Calculated properties

Calculations on Re4Fe2PtPd3 (space group P4mm) (on the lattice of Re4Fe2PtNi3) with PBEsol+DMFT yield a maximum dynamically screened moment of a d shell in the paramagnetic state of 1.103 μB, a maximum instantaneous local moment of a d shell of 1.976 μB and a quasiparticle mass renormalization of 1.992.
With GGA-PBEsol, we obtain for GaCuNi2 (space group P4/mmm) (remark: doubtful) an average Fermi velocity of 3.758 10⁵ m/s.
With N12, we obtain for Zn4PbS3Se2 (space group C2/m) a calculated E_g (direct) of 0.560 eV.
Calculations on Mn3Hf5 (space group P4/mmm) with GGA-PBEsol yield a mean density of states in a window of roughly ±0.2 eV centred on E_F of 1.295 states/eV per atom.
With HSE06, we obtain for Ir7Cu (space group Fm-3m) (-3% biaxial strain in the (001) plane, other dimensions held) a strain energy of 70.58 meV/atom and an average in-plane stress (tensile positive) of -29.36 GPa.
Calculations on CdTi2Sc2Sb (space group I4mm) with GGA-PBEsol yield a net magnetic moment μ of 0.11 μ_B/atom.
Calculations on ordered Ge1.5Si1.5C (space group Pmm2) (-2.4% uniaxial strain along [001]) with r²SCAN yield a volume per atom of 15.7 A^3/atom.
Calculations on HgPb4SeTe4 (space group I4/mmm) with r²SCAN (remark: doubtful) yield an index of refraction at 589 nm of 5.200.
With HSE06, we obtain for SnCo4Nb8Sb3 (space group Cm) (on the lattice of Hf8Co4SnSb3) a calculated band gap E_g of 0.00 eV.
Calculations on Nb2Mo5W5 (space group P2/c) with HISS yield a volume per atom of 15.9 A^3/atom.
Calculations on SrCaB4C4 (space group P4/mcc) with HSE06 yield a calculated band gap E_g of 0.95 eV.
With HSE06, we obtain for YbTlBr3 (space group Pm-3m) (on the lattice of CsYbBr3) (remark: 4f levels left out) a calculated band gap E_g of 4.36 eV.
Calculations on C12H28NiP2Se4 (space group P2_1/c) (at 1.5 GPa) with DD-RSH-CAM yield a calculated E_g (direct) of 5.520 eV.
With PBEsol+DMFT, we obtain for paramelaconite (Cu4O3) (-2.4% biaxial strain in the (110) plane) a maximum dynamically screened moment of a d shell in the paramagnetic state of 0.837 μB and a maximum instantaneous local moment of a d shell of 0.943 μB.
With HSE06, we obtain for Li2SrO2 (space group I4_1/amd) a volume per atom of 13.6 A^3/atom.
Calculations on ordered SnS0.25Se0.5Te0.25 (space group P4/mmm) with HISS yield a calculated band gap E_g of 0.00 eV.
Calculations on Cu5CoAl4 (space group P4/mmm) with PET-OMat-S (machine-learned potential) yield a volume per atom of 12.8 A^3/atom.
With RS-DDH, we obtain for TaLaBa2O6 (space group R-3) (+1.5% uniaxial strain along [1-100], other dimensions held) (remark: doubtful: the cells may differ in a second way, such as a distortion that only some of them made, so their differences needn't come from the stated change) a calculated band gap E_g of 5.51 eV.
Calculations on AlCu6 (space group R-3) with GGA-PBEsol yield a volume per atom of 11.8 A^3/atom.
With r²SCAN, we obtain for Sn2AuSb3 (space group Cm) a calculated band gap E_g of 0.00 eV.
Calculations on RuCe2LiO6 (space group C2/m) with SevenNet-l3i5 (machine-learned potential) (remark: without LO-TO splitting) yield a maximum zone-center phonon frequency (no LO-TO splitting) of 566 cm-1.
Calculations on Cu4Ni3Ir (space group Cmm2) with r²SCAN+rVV10 yield a ΔE_f of 0.08 eV atom⁻¹.
Calculations on ordered In0.75Ga0.25Se (space group P3m1) (-0.8% uniaxial strain along [11-20]) with r²SCAN+D3(BJ) yield a volume per atom of 28.2 A^3/atom.
With r²SCAN, we obtain for Au7PtTi (space group Imm2) a calculated band gap E_g of 0.00 eV.